DFT results

At the DFT (PBE) level, K2NaAuTe2 in Ibam, #72 shows a total magnetic moment per atom of 0.00 μB per atom.
According to DFT (PBE), Ca3Ti3Ni4Si4 in P-3m1, #164 has an E_form of -0.58 eV/atom.